First-principles data

At the optB88-vdW level, As substituting for O (next to 2 Rh and 1 Ru) in RuRhO4 (space group P21/c) (6.25% As) shows a near-Fermi-level density of states (DOS, window half-width ≈ 0.4 eV) of 0.583 states/eV per atom.
According to PBE+D3(BJ), trigonal Hf₂SnTe₆ (space group P3̄m1) has a near-Fermi-level density of states (DOS, window half-width ≈ 0.4 eV) of 0.354 states/eV per atom.
According to vdW-DF-cx, TaNbC (space group P2/m) has a near-Fermi-level density of states (DOS, window half-width ≈ 0.4 eV) of 0.388 states/eV per atom.
At the LDA level, S at the Te position in NiAs-type ScTe (under +1% of biaxial strain in the (0001) plane, 25% S) shows a near-Fermi-level density of states (DOS, window half-width ≈ 0.4 eV) of 0.730 states/eV per atom.
According to revTPSS, TaW2MoS8 (space group P-6m2) has a near-Fermi-level density of states (DOS, window half-width ≈ 0.4 eV) of 0.172 states/eV per atom.
At the PBE level, AuBe5-type ZrNi5 (space group F-43m) (remark: doubtful) shows a near-Fermi-level density of states (DOS, window half-width ≈ 0.4 eV) of 1.135 states/eV per atom and a spin polarization near E_F of -19.47 %.
According to optB86b-vdW, orthorhombic IrCuAl₂ (space group Cmme) has a near-Fermi-level density of states (DOS, window half-width ≈ 0.4 eV) of 0.077 states/eV per atom.
According to PBE, Sn4AsP3 (space group Pm-3m) has a near-Fermi-level density of states (DOS, window half-width ≈ 0.4 eV) of 0.356 states/eV per atom, a G_Hill of 36.78 GPa, a polycrystalline Young's modulus (Hill) of 94.15 GPa, a highest Γ-point phonon frequency of the simulation cell of 201.4 cm-1, a mixing enthalpy with respect to Fm3̄m SnP and Fm3̄m SnAs of 10.98 meV atom⁻¹ and a Poisson's ratio from the Hill-averaged bulk and shear moduli of 0.280.